rhombohedral ScGaO$_3$ (R$\bar{3}$); MACE-MPA-0 (machine-learned potential); ΔE$_f$ -2.7 eV per atom
monoclinic ordered MoS$_{1.5}$Te$_{0.5}$ (P2$_1$/m), atomically thin sheet, 2 layers; PBE+D3(BJ); average nearest-neighbor distance ⟨d$_{NN}$⟩ 2.450 Å; thickness excluding van der Waals radii 9.965 Å; average interlayer distance d 6.696 Å
orthorhombic GeTiO$_4$ (Cmmm), neutral vacancy on the Ti sublattice, 24-atom cell; PBE (remark: doubtful: the moment doesn't fit the electron count, so bands are partly filled on this k-mesh); computed max. energy gap near E$_F$ 2.247 eV; computed E$_{LUMO}$ − E$_{HOMO}$ 0.000 eV
hexagonal InTe (P6$_3$/mmc), substitutional Pb on the In site, under -1.2% of biaxial strain in the (0001) plane, 1 in 16; LAK (remark: doubtful: the moment doesn't fit the electron count, so bands are partly filled on this k-mesh); cell spin magnetic moment 0.778 μB; maximum local spin moment 0.135 μB
tetragonal ordered SrZr$_{0.5}$Ti$_{0.5}$O$_3$ (I4/m), substitutional Ba on the Sr site, 1 in 6; r2SCAN (remark: doubtful: two programs disagree under PBEsol); energy of substitution 0.2 eV
rhombohedral ScGeSbTe$_4$ (R3m), atomically thin sheet, 1 layer; rev-vdW-DF2 (remark: doubtful); VBM depth below vacuum 5.1 eV
tetragonal CeAsS (P4/nmm); PBE; lattice parameter along the a axis 3.945 Å; unit-cell parameter c 8.457 Å; ρ$_{calc}$ 6.234 g/cm^3; average nearest-neighbor distance ⟨d$_{NN}$⟩ 2.842 Å; closest atom–atom distance 2.790 Å
cubic NaLiS (F$\bar{4}$3m); PBE+D3; computed bandgap 3.2 eV
orthorhombic KCoO$_2$ (Cmme); HSE06; computed max. energy gap near E$_F$ 3.200 eV; computed E$_{LUMO}$ − E$_{HOMO}$ 3.200 eV; maximum local spin moment 2.740 μB
rhombohedral NaYS$_2$ (R$\bar{3}$m), neutral Na interstitial, 28-atom cell, from the pure elements; PBEsol; E$_f$ 1.4 eV
alpha-LiAlO2 (R-3m), (11-20) surface, 5.7 Å film; PBE; E$_{vac}$ − E$_{CBM}$ 2.5 eV
AlN (F-43m), (110) surface, 15.6 Å film; LDA; VBM depth below vacuum 5.9 eV [experiment: AlN (P63mc): ionisation energy 9.5 eV (air-exposed epitaxial film, unchanged after sputter and anneal, synchrotron ARUPS)]
monoclinic Ti$_5$C$_2$N$_3$ (C2/m); LDA; density of states N(E) averaged over approximately E$_F$ ± 0.4 eV 0.335 states/eV per atom
Ta2AsP (Imm2), neutral As-on-Ta antisite (next to 2 As and 4 P), 36-atom cell, from the pure elements; PET-MAD-S 1.6 (machine-learned potential); E$_f$ 3.4 eV
hexagonal CaFCl (P6$_3$/mmc), neutral vacancy on the Ca sublattice, 24-atom cell, from the pure elements; PBE+D3; E$_f$ 11.4 eV
trigonal ScSnGeSbTe$_5$ (P3m1); HSEsol; computed bandgap 0.8 eV
monoclinic NbSnS$_4$ (P2/m), neutral vacancy on the S sublattice (next to 2 Nb and 1 Sn), 24-atom cell, from the pure elements; r2SCAN+D3(BJ)-ATM; E$_f$ 1.5 eV
ordered GeS$_{0.5}$Se$_{0.5}$, neutral antisite Se on the Ge sublattice (next to 1 S and 2 Se) in a sheet, 32-atom cell; PBE; thickness excluding van der Waals radii 2.652 Å; mean outward relaxation of the nearest neighbours around the defect 0.153 Å; largest displacement of a host atom 0.351 Å
α-quartz-type CO$_2$, (0001) face, 6.1 Å film; PBEsol; surface energy -0.7 J/m2
monoclinic ordered Ge$_{2.5}$Si$_{0.5}$N$_4$ (Pm), substitutional Bi on the Ge site (site 1 of 5), 1 in 10; LAK; cell spin magnetic moment 0.990 μB; maximum local spin moment 0.220 μB
IrNiGeSi (Pmn21); PET-OMat-S (machine-learned potential); bulk modulus B$_0$ 165 GPa
SnO, atomically thin sheet; PBEsol (remark: doubtful: the cells may differ in a second way, such as a distortion that only some of them made, so their differences needn't come from the stated change); E$_{vac}$ − E$_{CBM}$ 2.6 eV
hexagonal TiS (P$\bar{6}$m2), substitutional Hf on the Ti site, 1 in 18; vdW-DF-cx (remark: doubtful: it includes the strain energy of another functional's geometry); energy of substitution 0.1 eV
rhombohedral Ru$_2$N (R$\bar{3}$m), (11$\bar{2}$0) face, 6.8 Å film; PET-OMat-S (machine-learned potential); surface energy 1.7 J/m2